{"formula": "rhombohedral N2NbTi", "sg": "R-3m", "xc": "the RPA on the rivals' mixture (on r2SCAN's orbitals)", "RPA energy relative to competing phases [meV per atom]": 58}